Relaxed structures from a DFT study of Si on P's site in GaAl3P4 (P-43m)

They can include metastable forms and reference structures, such as a clean host or a free molecule. Learned potentials proposed many of the starting structures, and made any amorphous part.

A periodic cell (Al18Ga6P23Si, charge +2, net moment 3 μB), relaxed in DD-RSH-CAM with forces of up to 0.11 eV/Å left:
48
Lattice="-5.4726 -5.4726 5.4726 -5.4726 5.4726 5.4726 -5.4726 0 -10.9453" pbc="T T T"
P -6.871 -1.39 -9.543
P -6.865 1.342 -6.828
Al -8.069 -2.604 -5.609
Ga -5.451 0.015 -5.462
Al -8.224 2.726 -5.459
Si -9.582 -4.125 -4.114
P -6.828 -1.365 -4.073
P -9.572 1.364 -4.103
Al -10.926 2.728 -2.755
Al -8.198 0.025 -2.74
Al -2.747 -0.016 -2.747
Al -5.457 2.726 -2.723
Al -11.083 -2.606 -2.606
P -6.822 -4.073 -1.358
P -15.019 -1.385 -1.392
P -9.531 -1.368 -1.37
P -4.097 -1.368 -1.373
P -12.296 1.345 -1.391
P -6.837 1.377 -1.376
P -9.596 4.088 -1.36
Al -8.197 -2.738 0.02
Ga -10.919 0.012 0.008
Ga -5.475 -0.004 -0.007
Al -8.183 2.728 0.005
P -12.289 -1.391 1.338
P -9.564 -4.094 1.375
P -6.842 -1.365 1.368
P -9.553 1.374 1.37
P -4.113 1.377 1.369
P -6.845 4.111 1.368
Al -5.479 -2.737 2.708
Al -8.201 -0.004 2.735
Al -2.76 0.014 2.723
Al -10.912 2.731 2.733
Al -5.499 2.729 2.722
Al -13.535 -0.127 2.864
P -6.866 -4.072 4.08
P -9.571 -1.368 4.09
P -4.137 -1.366 4.091
P -6.851 1.377 4.096
Ga -5.608 5.353 5.344
Al -8.242 -2.738 5.468
Ga -10.926 -0.019 5.478
Ga -5.481 0.027 5.467
Al -8.22 2.728 5.452
P -6.861 -1.362 6.811
P -9.576 1.379 6.837
Al -8.222 0.016 8.19

A periodic cell (Al18Ga6P23Si, charge +1, net moment 2 μB), relaxed in DD-RSH-CAM:
48
Lattice="-5.4726 -5.4726 5.4726 -5.4726 5.4726 5.4726 -5.4726 0 -10.9453" pbc="T T T"
P -6.875 -1.386 -9.538
P -9.585 -1.403 -6.819
P -6.902 1.353 -6.803
Al -8.065 -2.719 -5.548
Ga -10.95 -0.004 -5.463
Ga -5.458 0.018 -5.476
Al -8.229 2.734 -5.448
Si -9.599 -4.047 -4.086
P -6.813 -1.366 -4.094
P -9.571 1.361 -4.102
Al -10.914 2.736 -2.759
Al -11.089 -2.705 -2.676
Al -8.206 -0.005 -2.747
Al -2.739 -0.012 -2.746
Al -5.456 2.718 -2.734
P -6.816 -4.07 -1.367
P -15.031 -1.36 -1.368
P -9.563 -1.397 -1.399
P -4.091 -1.365 -1.368
P -12.258 1.35 -1.416
P -6.846 1.368 -1.383
P -9.572 4.125 -1.396
Al -8.206 -2.732 0
Ga -10.905 -0.004 -0.014
Ga -5.476 0.004 -0.002
Al -8.194 2.742 -0.014
P -12.268 -1.399 1.337
P -9.556 -4.099 1.368
P -6.848 -1.364 1.368
P -9.558 1.379 1.359
P -4.109 1.372 1.381
P -6.841 4.104 1.368
Al -5.479 -2.727 2.724
Al -8.204 0.007 2.732
Al -10.91 2.745 2.73
Al -5.486 2.737 2.738
Al -13.531 -0.072 2.78
Al -2.767 -0.001 2.754
P -6.874 -4.065 4.087
P -9.576 -1.367 4.087
P -6.84 1.37 4.105
Ga -5.604 5.392 5.388
Al -8.243 -2.725 5.478
Ga -10.932 -0.009 5.475
Al -8.213 2.728 5.463
P -6.89 -1.35 6.835
P -9.585 1.387 6.843
Al -8.222 0.027 8.199

A periodic cell (Al18Ga6P23Si, charge -1), relaxed in DD-RSH-CAM:
48
Lattice="-5.4726 -5.4726 5.4726 -5.4726 5.4726 5.4726 -5.4726 0 -10.9453" pbc="T T T"
P -6.863 1.385 -6.845
Ga -10.92 -5.457 -5.461
Al -8.203 -2.719 -5.489
Ga -10.939 -0.01 -5.475
Ga -5.464 0.013 -5.497
Al -8.213 2.738 -5.474
Si -9.561 -4.091 -4.096
P -6.828 -1.35 -4.116
P -9.568 1.375 -4.102
Al -2.735 -0.001 -2.751
Al -10.952 -2.722 -2.735
Al -5.491 -2.732 -2.737
Al -13.688 0.01 -2.723
Al -8.211 -0.007 -2.743
Al -10.944 2.736 -2.748
Al -5.457 2.723 -2.748
P -9.582 -1.351 -1.359
P -4.097 -1.381 -1.386
P -12.304 1.384 -1.386
P -6.846 1.372 -1.381
P -9.563 4.069 -1.361
Al -8.206 -2.729 -0.016
Ga -10.955 0.011 0.013
Ga -5.468 -0.004 -0.013
Al -8.216 2.718 0.009
P -4.093 1.376 1.348
P -9.555 -4.101 1.357
P -12.305 -1.396 1.383
P -6.848 -1.369 1.37
P -9.576 1.373 1.397
P -6.845 4.082 1.373
Al -5.48 -2.729 2.745
Al -13.677 -0.017 2.745
Al -8.21 -0.003 2.742
Al -2.723 0.011 2.711
Al -5.462 2.722 2.727
P -6.858 -4.111 4.08
P -9.571 -1.379 4.1
P -4.087 -1.348 4.066
P -12.305 1.36 4.113
P -6.846 1.372 4.097
P -4.108 4.08 4.08
Al -8.191 -2.733 5.462
Ga -10.938 0 5.487
Al -8.218 2.727 5.476
P -6.856 4.083 6.826
P -6.866 -1.352 6.852
P -9.578 1.379 6.861

A periodic cell (Al18Ga6P23Si, net moment 1 μB), relaxed in DD-RSH-CAM:
48
Lattice="-5.4726 -5.4726 5.4726 -5.4726 5.4726 5.4726 -5.4726 0 -10.9453" pbc="T T T"
P -9.572 -1.404 -6.809
P -6.887 1.374 -6.828
Al -8.09 -2.733 -5.489
Ga -10.955 -0.012 -5.459
Ga -5.466 0.026 -5.499
Al -8.24 2.738 -5.471
Si -9.657 -4.1 -4.097
P -6.809 -1.35 -4.094
P -9.578 1.364 -4.1
Al -2.742 -0.005 -2.758
Al -10.938 2.745 -2.764
Al -11.003 -2.692 -2.691
Al -5.448 -2.722 -2.733
Al -8.211 0.002 -2.74
P -6.806 -4.077 -1.353
P -9.571 -1.355 -1.361
P -4.086 -1.37 -1.372
P -12.277 1.355 -1.396
P -6.842 1.376 -1.387
P -9.568 4.14 -1.42
Al -8.204 -2.724 -0.003
Ga -10.908 0.018 0.009
Ga -5.473 -0.003 -0.011
Al -8.207 2.752 -0.029
P -12.28 -1.395 1.338
P -9.562 -4.1 1.354
P -6.836 -1.37 1.374
P -9.55 1.396 1.378
P -4.097 1.353 1.364
P -6.848 4.09 1.361
Al -10.928 -2.746 2.727
Al -13.551 -0.002 2.732
Al -8.2 0.001 2.736
Al -2.74 -0.017 2.738
Al -5.472 2.717 2.716
Al -5.487 -2.742 2.752
P -6.879 -4.112 4.079
P -9.568 -1.378 4.096
P -6.838 1.366 4.098
P -4.118 4.078 4.074
Ga -5.498 5.451 5.44
Al -8.206 -2.74 5.475
Ga -10.933 -0.012 5.481
Al -8.215 2.719 5.47
P -9.593 1.388 6.848
P -6.87 4.079 6.837
P -6.885 -1.346 6.86
Al -8.243 0.018 8.214

A periodic cell (Al18Ga6P23Si, charge +3), relaxed in DD-RSH-CAM:
48
Lattice="-5.4726 -5.4726 5.4726 -5.4726 5.4726 5.4726 -5.4726 0 -10.9453" pbc="T T T"
P -6.904 -1.405 -9.512
P -9.576 -1.412 -6.788
P -6.977 1.319 -6.761
Ga -5.343 0.161 -5.528
Al -8.062 -2.55 -5.379
Al -8.316 2.705 -5.434
P -6.648 -1.166 -4.172
P -9.624 1.351 -4.073
Si -8.902 -3.306 -3.138
Al -8.109 0.082 -2.813
Al -2.758 0.022 -2.743
Al -10.984 2.687 -2.724
Al -11.219 -2.757 -2.589
P -7.085 -3.905 -1.713
P -9.478 -1.382 -1.523
P -4.09 -1.394 -1.401
P -6.799 1.385 -1.381
P -12.401 1.399 -1.341
P -9.636 4.023 -1.32
Ga -11.005 0.038 -0.056
Al -8.18 -2.643 0.009
Ga -5.443 -0.005 -0.03
Al -8.198 2.673 -0.011
P -9.481 -4.016 1.347
P -12.292 -1.431 1.284
P -9.554 1.299 1.32
P -6.789 -1.357 1.367
P -4.117 1.363 1.367
P -6.904 4.081 1.382
Al -10.871 2.807 2.584
Al -10.918 -2.76 2.715
Al -8.167 0.003 2.72
Al -5.49 2.703 2.723
Al -5.463 -2.73 2.754
Al -2.817 -0.017 2.756
Al -13.491 -0.392 2.956
P -9.547 -1.383 4.047
P -6.874 -4.056 4.1
P -6.84 1.362 4.105
Ga -5.784 5.197 5.23
Al -8.219 2.714 5.442
Al -8.239 -2.737 5.509
Ga -5.475 -0.012 5.473
Ga -10.784 -0.223 5.636
P -9.604 1.394 6.828
P -6.859 -1.367 6.853
Al -8.237 0.026 8.2
P -9.574 -1.372 9.557

A periodic cell (Al18Ga6P23Si, atomic moments summing to 0.4 μB), relaxed in r2SCAN with forces of up to 0.21 eV/Å left:
48
Lattice="-5.4726 -5.4726 5.4726 -5.4726 5.4726 5.4726 -5.4726 0 -10.9453" pbc="T T T"
Al -8.207 -0.008 -8.189
P -9.581 -1.39 -6.789
P -6.859 1.376 -6.824
Al -8.082 -2.684 -5.475
Ga -5.441 0.026 -5.502
Al -8.219 2.741 -5.468
Ga -10.956 0.004 -5.444
Si -9.653 -4.111 -4.062
P -6.795 -1.326 -4.078
P -9.571 1.374 -4.096
Al -10.993 -2.661 -2.712
Al -5.445 -2.72 -2.722
Al -8.207 0.017 -2.725
Al -2.73 -0.001 -2.736
Al -10.931 2.749 -2.743
Al -5.441 2.716 -2.736
P -6.803 -4.085 -1.353
P -4.092 -1.36 -1.359
P -9.567 -1.342 -1.353
P -12.283 1.364 -1.363
P -6.832 1.378 -1.367
P -9.549 4.139 -1.407
Al -8.198 -2.726 -0.005
Ga -10.91 0.008 0.02
Ga -5.47 0 0.005
Al -8.197 2.755 -0.014
P -9.548 -4.108 1.359
P -12.257 -1.407 1.353
P -6.836 -1.365 1.38
P -1.398 -1.392 1.382
P -9.559 1.395 1.374
P -4.099 1.356 1.383
P -6.837 4.103 1.37
Al -13.548 -0.004 2.706
Al -8.203 0.009 2.743
Al -5.469 2.727 2.736
Al -5.487 -2.74 2.763
P -6.86 -4.114 4.109
P -9.572 -1.367 4.109
P -6.838 1.372 4.119
P -4.119 4.088 4.1
Al -8.206 -2.736 5.488
Ga -10.936 0.001 5.489
Al -8.224 2.73 5.486
Ga -5.488 5.451 5.487
P -6.886 -1.324 6.863
P -9.593 1.384 6.861
Al -8.242 0.021 8.236
